Relaxed structures from a DFT study of Be on Si's site at the Lomer edge dislocation in Si (Fd-3m)

They can include metastable forms and reference structures, such as a clean host or a free molecule. Learned potentials proposed many of the starting structures, and made any amorphous part.

The defect in the dipole's cell (BeSi559, charge +2), relaxed in r2SCAN:
560
Lattice="19.118 -19.3038 -1.9265 19.1181 19.3038 1.9234 0 0 15.3992" pbc="T T T"
Si 19.183 -17.25 -0.006
Si 21.199 -15.867 -0.007
Si 17.371 -15.844 -0.008
Si 15.882 -11.68 -0.011
Si 19.617 -11.743 -0.008
Si 23.46 -11.737 -0.006
Si 12.121 -11.526 0.008
Si 25.443 -10.376 -0.005
Si 10.197 -10.259 0.011
Si 14.053 -10.276 0.001
Si 17.776 -10.319 -0.008
Si 21.543 -10.349 -0.007
Si 8.266 -6.461 0
Si 12.112 -6.46 -0.001
Si 15.825 -6.3 -0.003
Si 19.533 -6.189 -0.004
Si 23.399 -6.17 -0.003
Si 27.352 -6.045 -0.003
Si 31.274 -6.047 -0.002
Si 10.19 -5.23 0
Si 6.481 -5.014 -0.001
Si 13.901 -5.011 0
Si 17.585 -4.806 -0.002
Si 21.402 -4.802 -0.002
Si 25.293 -4.746 -0.002
Si 33.333 -4.75 -0.002
Si 29.313 -4.584 -0.002
Si 8.995 -1.235 -0.002
Si 11.379 -1.235 0
Si 5.395 -0.758 -0.004
Si 14.98 -0.756 -0.002
Si 1.52 -0.702 -0.006
Si 18.861 -0.7 -0.004
Si 22.745 -0.658 -0.008
Si 35.88 -0.66 -0.013
Si 26.663 -0.57 0.005
Si 31.966 -0.575 0.005
Si 18.835 -18.591 1.92
Si 17.572 -14.486 1.917
Si 21.386 -14.497 1.918
Si 19.523 -13.107 1.918
Si 23.388 -13.138 1.919
Si 15.823 -12.986 1.919
Si 10.191 -8.985 1.933
Si 14.053 -8.994 1.924
Si 17.782 -8.981 1.918
Si 21.549 -8.958 1.919
Si 25.447 -8.941 1.921
Si 29.312 -8.937 1.922
Si 8.255 -7.731 1.929
Si 12.132 -7.73 1.928
Si 15.902 -7.61 1.924
Si 19.63 -7.559 1.92
Si 23.469 -7.573 1.921
Si 27.375 -7.493 1.922
Si 10.187 -3.983 1.924
Si 6.574 -3.71 1.923
Si 13.801 -3.708 1.922
Si 17.39 -3.448 1.92
Si 21.224 -3.427 1.92
Si 33.459 -3.354 1.925
Si 25.169 -3.349 1.925
Si 29.315 -3.126 1.926
Si 8.498 -2.469 1.922
Si 11.877 -2.468 1.926
Si 4.973 -2.09 1.922
Si 15.406 -2.086 1.924
Si 19.21 -2.043 1.923
Si 23.074 -2.013 1.921
Si 35.551 -2.015 1.917
Si 27.069 -1.909 1.932
Si 31.561 -1.913 1.932
Si 7.93 1.898 1.922
Si 12.448 1.898 1.925
Si 3.925 2.023 1.921
Si 16.457 2.022 1.926
Si 20.323 2.052 1.926
Si 24.128 2.097 1.926
Si 34.503 2.1 1.919
Si 27.64 2.484 1.937
Si 30.994 2.485 1.936
Si 10.188 3.111 1.923
Si 6.032 3.343 1.921
Si 14.348 3.341 1.926
Si 18.306 3.433 1.927
Si 22.143 3.456 1.927
Si 25.723 3.728 1.922
Si 32.912 3.729 1.917
Si 29.318 4.014 1.916
Si 8.253 7.478 1.922
Si 12.132 7.476 1.924
Si 16.043 7.563 1.925
Si 19.889 7.555 1.924
Si 23.625 7.62 1.92
Si 27.388 7.773 1.934
Si 10.192 8.918 1.923
Si 14.06 8.926 1.924
Si 17.961 8.949 1.924
Si 21.731 8.979 1.922
Si 25.459 9.022 1.928
Si 23.674 12.999 1.924
Si 16.108 13.129 1.924
Si 19.97 13.109 1.924
Si 18.103 14.497 1.923
Si 21.918 14.491 1.922
Si 19.19 -17.249 3.844
Si 21.206 -15.866 3.844
Si 17.38 -15.84 3.843
Si 15.896 -11.674 3.845
Si 19.624 -11.741 3.844
Si 23.464 -11.736 3.845
Si 12.127 -11.544 3.846
Si 25.445 -10.375 3.846
Si 10.197 -10.277 3.85
Si 14.055 -10.283 3.847
Si 17.785 -10.313 3.846
Si 21.548 -10.347 3.845
Si 8.262 -6.453 3.85
Si 12.114 -6.452 3.848
Si 15.829 -6.296 3.846
Si 19.533 -6.19 3.845
Si 23.397 -6.171 3.847
Si 27.351 -6.046 3.848
Si 31.275 -6.048 3.848
Si 10.19 -5.226 3.85
Si 6.476 -5.009 3.849
Si 13.904 -5.006 3.85
Si 17.588 -4.802 3.848
Si 21.402 -4.801 3.846
Si 33.335 -4.752 3.849
Si 25.292 -4.747 3.849
Si 29.313 -4.586 3.849
Si 8.996 -1.237 3.848
Si 5.401 -0.76 3.848
Si 14.975 -0.758 3.849
Si 1.53 -0.707 3.847
Si 18.852 -0.704 3.849
Si 22.734 -0.664 3.849
Si 35.893 -0.666 3.845
Si 31.958 -0.551 3.848
Si 7.535 0.55 3.848
Si 3.591 0.672 3.846
Si 34.084 0.768 3.846
Si 10.191 4.57 3.849
Si 6.162 4.74 3.846
Si 25.616 5.031 3.847
Si 33.014 5.034 3.842
Si 29.316 5.243 3.847
Si 8.227 6.032 3.848
Si 12.155 6.03 3.849
Si 27.402 6.486 3.85
Si 31.232 6.487 3.846
Si 17.957 10.34 3.85
Si 21.722 10.318 3.848
Si 14.059 10.36 3.849
Si 16.037 11.726 3.849
Si 19.875 11.739 3.848
Si 23.603 11.688 3.85
Si 12.13 11.809 3.849
Si 18.279 15.873 3.845
Si 22.106 15.851 3.846
Si 20.293 17.258 3.843
Si 11.379 -1.237 3.851
Si 26.674 -0.549 3.85
Si 12.841 0.55 3.851
Si 16.791 0.672 3.852
Si 20.674 0.712 3.852
Si 24.549 0.767 3.852
Si 28.127 1.243 3.855
Si 30.507 1.243 3.854
Si 14.22 4.738 3.851
Si 18.117 4.803 3.852
Si 21.936 4.813 3.851
Si 16.115 6.162 3.851
Si 19.985 6.191 3.852
Si 23.69 6.314 3.85
Si 25.449 10.306 3.853
Si 18.835 -18.591 5.769
Si 17.572 -14.486 5.77
Si 21.386 -14.497 5.77
Si 19.523 -13.107 5.77
Si 23.388 -13.138 5.77
Si 15.823 -12.986 5.771
Si 10.191 -8.984 5.765
Si 14.053 -8.993 5.767
Si 17.783 -8.979 5.773
Si 21.548 -8.958 5.771
Si 25.446 -8.941 5.772
Si 29.312 -8.937 5.773
Si 8.254 -7.73 5.772
Si 12.132 -7.729 5.771
Si 15.903 -7.608 5.772
Si 19.631 -7.556 5.773
Si 23.468 -7.573 5.772
Si 27.375 -7.494 5.772
Si 10.187 -3.983 5.775
Si 6.575 -3.712 5.776
Si 13.8 -3.709 5.775
Si 17.387 -3.45 5.773
Si 21.22 -3.431 5.772
Si 33.46 -3.351 5.771
Si 25.169 -3.347 5.772
Si 29.315 -3.122 5.772
Si 8.498 -2.469 5.774
Si 11.877 -2.468 5.777
Si 4.974 -2.09 5.774
Si 15.404 -2.086 5.776
Si 19.207 -2.045 5.776
Si 23.068 -2.019 5.774
Si 35.559 -2.021 5.769
Si 27.066 -1.902 5.772
Si 31.564 -1.904 5.771
Si 7.932 1.898 5.773
Si 12.447 1.898 5.776
Si 3.93 2.023 5.772
Si 16.452 2.022 5.777
Si 20.316 2.053 5.776
Si 24.118 2.099 5.775
Si 34.514 2.103 5.768
Si 27.629 2.482 5.772
Si 31.006 2.483 5.77
Si 10.189 3.111 5.774
Si 6.035 3.344 5.772
Si 14.346 3.342 5.777
Si 18.3 3.435 5.778
Si 22.134 3.459 5.778
Si 25.713 3.731 5.774
Si 32.922 3.733 5.769
Si 29.318 4 5.77
Si 8.254 7.478 5.773
Si 12.131 7.476 5.775
Si 16.04 7.564 5.776
Si 19.882 7.558 5.777
Si 23.611 7.626 5.777
Si 27.38 7.759 5.773
Si 10.192 8.918 5.774
Si 14.058 8.926 5.775
Si 17.957 8.951 5.776
Si 21.722 8.986 5.776
Si 25.456 9.019 5.775
Si 23.67 13.004 5.773
Si 16.11 13.127 5.775
Si 19.969 13.109 5.773
Si 18.103 14.498 5.771
Si 21.914 14.496 5.771
Si 19.183 -17.249 7.695
Si 21.199 -15.867 7.695
Si 17.371 -15.844 7.694
Si 15.882 -11.679 7.7
Si 19.617 -11.743 7.697
Si 23.46 -11.738 7.697
Si 12.121 -11.526 7.683
Si 25.443 -10.376 7.697
Si 10.197 -10.259 7.688
Si 14.053 -10.276 7.692
Si 17.776 -10.319 7.699
Si 21.543 -10.349 7.697
Si 8.266 -6.461 7.7
Si 12.112 -6.46 7.699
Si 15.826 -6.299 7.698
Si 19.534 -6.187 7.698
Si 23.398 -6.17 7.696
Si 27.352 -6.046 7.696
Si 31.275 -6.047 7.696
Si 10.19 -5.229 7.7
Si 6.48 -5.013 7.7
Si 13.901 -5.01 7.701
Si 17.586 -4.804 7.7
Si 21.403 -4.799 7.699
Si 33.335 -4.751 7.694
Si 25.292 -4.747 7.695
Si 29.313 -4.585 7.695
Si 8.996 -1.236 7.699
Si 11.379 -1.236 7.702
Si 5.401 -0.759 7.699
Si 14.975 -0.757 7.701
Si 1.53 -0.706 7.698
Si 18.853 -0.704 7.7
Si 22.734 -0.664 7.699
Si 35.893 -0.666 7.694
Si 31.957 -0.551 7.692
Si 26.675 -0.549 7.694
Si 7.535 0.55 7.698
Si 12.841 0.55 7.702
Si 3.591 0.672 7.697
Si 16.792 0.672 7.703
Si 20.674 0.712 7.702
Si 24.549 0.767 7.698
Si 34.084 0.767 7.691
Si 28.127 1.244 7.69
Si 30.507 1.243 7.688
Si 10.191 4.57 7.699
Si 6.162 4.74 7.697
Si 14.22 4.738 7.702
Si 18.117 4.803 7.704
Si 21.936 4.813 7.704
Si 25.616 5.031 7.701
Si 33.014 5.034 7.695
Si 29.316 5.242 7.694
Si 8.226 6.031 7.699
Si 12.155 6.03 7.7
Si 16.115 6.162 7.702
Si 19.985 6.191 7.703
Si 23.69 6.314 7.703
Si 27.403 6.485 7.697
Si 31.232 6.486 7.694
Si 17.957 10.34 7.702
Si 21.72 10.32 7.704
Si 25.448 10.308 7.697
Si 14.059 10.36 7.7
Si 16.038 11.725 7.7
Si 19.874 11.742 7.701
Si 23.602 11.691 7.698
Si 12.131 11.808 7.699
Si 22.109 15.849 7.699
Si 18.284 15.868 7.698
Si 20.297 17.255 7.696
Si 18.818 -18.592 9.619
Si 17.542 -14.488 9.621
Si 21.369 -14.499 9.621
Si 19.505 -13.111 9.622
Si 23.378 -13.14 9.622
Si 15.791 -12.995 9.628
Si 10.192 -8.996 9.624
Si 14.049 -9 9.621
Si 17.782 -8.978 9.62
Si 21.548 -8.957 9.62
Si 25.446 -8.94 9.621
Si 29.312 -8.936 9.622
Si 8.259 -7.736 9.625
Si 12.129 -7.734 9.624
Si 15.898 -7.613 9.624
Si 19.63 -7.557 9.621
Si 23.469 -7.573 9.621
Si 27.375 -7.492 9.621
Si 10.188 -3.984 9.625
Si 6.575 -3.712 9.626
Si 13.801 -3.71 9.625
Si 17.39 -3.448 9.624
Si 21.224 -3.426 9.625
Si 33.459 -3.353 9.617
Si 25.17 -3.349 9.619
Si 29.315 -3.125 9.618
Si 8.498 -2.47 9.624
Si 11.877 -2.469 9.627
Si 4.974 -2.091 9.624
Si 15.405 -2.087 9.626
Si 19.21 -2.043 9.627
Si 23.075 -2.012 9.627
Si 35.551 -2.014 9.622
Si 27.069 -1.909 9.613
Si 31.561 -1.912 9.61
Si 7.93 1.898 9.624
Si 12.448 1.898 9.627
Si 3.925 2.023 9.622
Si 16.457 2.022 9.628
Si 20.323 2.052 9.627
Si 24.128 2.097 9.624
Si 34.503 2.099 9.617
Si 27.642 2.485 9.609
Si 30.993 2.486 9.605
Si 10.188 3.111 9.625
Si 6.032 3.344 9.622
Si 14.349 3.341 9.627
Si 18.306 3.433 9.629
Si 22.143 3.456 9.629
Si 25.723 3.728 9.627
Si 32.912 3.729 9.621
Si 29.318 4.016 9.627
Si 8.252 7.477 9.624
Si 12.132 7.476 9.625
Si 16.044 7.563 9.628
Si 19.889 7.556 9.63
Si 23.624 7.62 9.632
Si 27.387 7.774 9.611
Si 10.192 8.918 9.624
Si 14.06 8.925 9.626
Si 17.962 8.949 9.628
Si 21.731 8.98 9.629
Si 25.459 9.023 9.621
Si 23.673 13 9.626
Si 16.11 13.129 9.624
Si 19.969 13.111 9.626
Si 18.102 14.5 9.625
Si 21.917 14.494 9.625
Si 19.091 -17.24 11.544
Si 21.146 -15.866 11.543
Si 17.247 -15.832 11.543
Si 15.885 -11.674 11.544
Si 19.617 -11.741 11.544
Si 23.46 -11.736 11.545
Si 12.117 -11.557 11.546
Si 25.443 -10.375 11.546
Si 10.197 -10.277 11.549
Si 14.041 -10.288 11.546
Si 17.778 -10.315 11.545
Si 21.543 -10.348 11.545
Si 8.266 -6.462 11.55
Si 12.113 -6.46 11.548
Si 15.825 -6.3 11.547
Si 19.533 -6.189 11.545
Si 23.399 -6.169 11.546
Si 27.352 -6.045 11.546
Si 31.274 -6.047 11.546
Si 10.19 -5.23 11.55
Si 6.481 -5.014 11.549
Si 13.901 -5.011 11.55
Si 17.585 -4.806 11.548
Si 21.402 -4.802 11.547
Si 25.293 -4.746 11.545
Si 33.333 -4.749 11.545
Si 29.313 -4.584 11.545
Si 8.995 -1.235 11.549
Si 5.396 -0.758 11.55
Si 26.663 -0.571 11.54
Si 31.967 -0.575 11.536
Si 7.532 0.549 11.548
Si 3.583 0.671 11.546
Si 24.572 0.762 11.546
Si 34.057 0.763 11.539
Si 28.141 1.193 11.493
Si 30.493 1.191 11.488
Si 10.19 4.571 11.549
Si 6.155 4.74 11.548
Si 32.96 5.04 11.543
Si 8.223 6.031 11.549
Si 27.446 6.498 11.526
Si 31.19 6.502 11.521
Si 14.059 10.361 11.549
Si 16.037 11.726 11.549
Si 19.875 11.741 11.55
Si 23.608 11.685 11.55
Si 12.13 11.81 11.548
Si 20.293 17.258 11.548
Si 11.379 -1.236 11.552
Si 14.98 -0.756 11.551
Si 1.52 -0.702 11.551
Si 18.861 -0.7 11.553
Si 22.745 -0.658 11.556
Si 35.881 -0.659 11.552
Si 12.845 0.549 11.551
Si 16.799 0.671 11.552
Si 20.689 0.711 11.552
Si 14.226 4.738 11.552
Si 18.133 4.802 11.555
Si 21.964 4.811 11.556
Si 25.671 5.036 11.55
Si 29.319 5.191 11.586
Si 12.158 6.03 11.55
Si 16.123 6.16 11.553
Si 20.002 6.187 11.556
Si 23.722 6.304 11.56
Si 17.957 10.341 11.551
Si 21.722 10.32 11.551
Si 25.455 10.3 11.551
Si 18.279 15.874 11.551
Si 22.107 15.851 11.55
Si 18.818 -18.592 13.469
Si 17.543 -14.488 13.465
Si 21.37 -14.499 13.466
Si 19.505 -13.111 13.465
Si 23.378 -13.14 13.467
Si 15.791 -12.995 13.46
Si 10.192 -8.996 13.473
Si 14.049 -9.001 13.469
Si 17.783 -8.978 13.469
Si 21.549 -8.956 13.469
Si 25.447 -8.94 13.47
Si 29.312 -8.936 13.471
Si 8.259 -7.736 13.475
Si 12.129 -7.734 13.474
Si 15.898 -7.614 13.472
Si 19.63 -7.557 13.47
Si 23.469 -7.572 13.47
Si 27.375 -7.492 13.471
Si 10.188 -3.985 13.474
Si 6.575 -3.713 13.475
Si 13.8 -3.711 13.474
Si 17.388 -3.45 13.472
Si 21.222 -3.432 13.472
Si 25.17 -3.35 13.472
Si 33.457 -3.354 13.471
Si 29.314 -3.125 13.471
Si 8.499 -2.47 13.473
Si 11.877 -2.469 13.476
Si 4.974 -2.093 13.473
Si 15.405 -2.089 13.475
Si 19.209 -2.047 13.475
Si 23.072 -2.021 13.474
Si 35.554 -2.024 13.469
Si 27.068 -1.907 13.472
Si 31.561 -1.909 13.47
Si 7.918 1.9 13.472
Si 12.458 1.899 13.475
Si 3.888 2.027 13.471
Si 16.49 2.026 13.476
Si 20.408 2.063 13.476
Si 24.323 2.126 13.475
Si 34.298 2.127 13.468
Si 27.974 2.435 13.473
Si 30.665 2.425 13.471
Si 10.188 3.113 13.474
Si 6.012 3.344 13.471
Si 14.365 3.342 13.476
Si 18.354 3.434 13.478
Si 22.259 3.466 13.477
Si 25.998 3.76 13.474
Si 32.628 3.767 13.468
Be 29.332 4.227 13.47
Si 8.252 7.478 13.473
Si 12.132 7.477 13.474
Si 16.043 7.564 13.476
Si 19.888 7.557 13.477
Si 23.623 7.625 13.476
Si 27.392 7.745 13.473
Si 10.192 8.919 13.473
Si 14.06 8.926 13.474
Si 17.961 8.95 13.476
Si 21.729 8.983 13.475
Si 25.47 9.012 13.474
Si 23.674 12.999 13.474
Si 16.108 13.129 13.473
Si 19.97 13.109 13.474
Si 18.103 14.497 13.472
Si 21.918 14.492 13.473
Si 7.531 0.55 15.397
Si 12.845 0.55 15.4
Si 3.582 0.671 15.395
Si 16.8 0.671 15.401
Si 20.689 0.711 15.402
Si 24.572 0.762 15.403
Si 34.057 0.762 15.398
Si 10.19 4.571 15.398
Si 6.155 4.74 15.395
Si 14.226 4.738 15.4
Si 18.132 4.802 15.4
Si 21.965 4.811 15.399
Si 25.671 5.036 15.397
Si 32.96 5.04 15.394
Si 29.32 5.187 15.356
Si 8.223 6.031 15.397
Si 12.158 6.03 15.398
Si 16.123 6.16 15.399
Si 20.002 6.187 15.399
Si 23.722 6.304 15.392
Si 27.447 6.497 15.418
Si 31.19 6.502 15.417
Si 17.957 10.341 15.4
Si 21.722 10.32 15.4
Si 25.455 10.299 15.398
Si 14.059 10.361 15.399
Si 16.037 11.727 15.399
Si 19.875 11.741 15.399
Si 23.608 11.685 15.397
Si 12.13 11.81 15.398
Si 22.108 15.848 15.398
Si 18.282 15.867 15.397
Si 20.294 17.253 15.395
Si 28.141 1.194 15.452
Si 30.493 1.191 15.453
